First-principles data

Crystal, Space group, Case, Functional, Remark, Result, lab value
Rb3O4F, "I4/mmm, no. 139", "(100) surface plane, 4.0 Å thick layer", r²SCAN+D3(BJ), doubtful: it includes the strain energy of another functional's geometry, specific surface energy 0.36 J m⁻², -
IrSn, "P-3m1, no. 164", "yttrium replacing iridium, 1 of 18 replaced", r²SCAN+D3(BJ)-ATM, -, density of states within about 0.4 eV of the Fermi energy 0.402 states/eV per atom, -
Hf5Si3, "P-31m, no. 162", "palladium replacing hafnium (15-fold site), 1 of 30 replaced", r²SCAN+SOC, -, density of states within about 0.4 eV of the Fermi energy 0.481 states/eV per atom, -
Rb2NaIrBr6, "P-3m1, no. 164", -, DFT (PBEsol), -, directional harmonic mean hole mass ⟨1/mh*⟩⁻¹ 2.483 m0; G_Hill 5.30 GPa; modulus of elasticity (Hill average) 13.33 GPa; stiffness matrix element C11 22.98 GPa; stiffness matrix element C12 6.95 GPa, -
ordered W0.4Mo0.6Se2, -, "tantalum replacing molybdenum (site 3 of 3) in a sheet, Ta doping level: 11.1%", r²SCAN+D3(BJ)-ATM, -, workfunction 5.52 eV, -
Li5CuO4, "C2/m, no. 12", -, DFT (PBEsol), without LO-TO splitting, top zone-centre optical mode 636 cm^-1, -
LiCd2GaSe4, "I-42m, no. 121", -, DFT (PBEsol), -, compression modulus 45 GPa, -
BaO, "P63/mmc, no. 194", "(10-10) surface plane, 11.7 Å thick layer", vdW-DF2, -, calculated bandgap energy 1.26 eV, "bulk BaO (NaCl structure, Fm-3m): band gap = 3.98 eV (2 K, direct, at X)"
Bi2Se2Te, "Immm, no. 71", "(010) surface plane, 8.7 Å thick layer", optB88-vdW, doubtful: it includes the strain energy of another functional's geometry, specific surface energy 0.32 J m⁻², -
HfWO4, "P4/nmm, no. 129", -, DFT (PBEsol), -, volume per atom 10.2 Å³/atom, -
NbAs2, "C2/m, no. 12", "zirconium replacing niobium, 1 of 16 replaced", optB88-vdW, doubtful: it includes the strain energy of another functional's geometry, energy of substitution -0.61 eV, -
MoBiO4, "Pnc2, no. 30", "(010) surface plane, 5.4 Å thick layer", r²SCAN+SOC, -, calculated bandgap energy 0.00 eV, -
CoCuSn4, P4/mmm, "Ni substituting for Cu, 1 in 4", r²SCAN+rVV10, -, density of states within about 0.4 eV of the Fermi energy 0.397 states/eV per atom, -
Sc5Ag4Zn, P4/mmm, -, HISS, -, density of states within about 0.2 eV of the Fermi energy 0.524 states/eV per atom, -
ordered TaWS1.5Se2.5, "P3m1, no. 156", "neutral selenium-on-sulfur antisite defect (site 2 of 3), 36-atom host supercell", optB88-vdW, -, density of states within about 0.4 eV of the Fermi energy 0.346 states/eV per atom, -
NaAgIn2Te4, "I-42m, no. 121", "(100) surface plane, 6.4 Å thick layer", HSE06 hybrid DFT, -, calculated bandgap energy 1.62 eV, -